Simulation summary

Calculations on BaCa₄Se₄Te (C2/m, monoclinic) with r2SCAN+SOC (remark: doubtful: it includes the strain energy of another functional's geometry) yield an energy of mixing from BaCa4Te5 and BaCa4Se5 in the C2/m structure of 8.981 meV/atom.